* IrAl (CsCl prototype), Σ3 (112)[11̄0] symmetric tilt grain boundary, Ta on Ir site, one segregated atom for every 0.88 nm² of boundary: PBEsol (remark: not checked against measurements) minimum segregation energy over all sites, relative to a substitutional site in bulk IrAl (negative if bound) -1.08 eV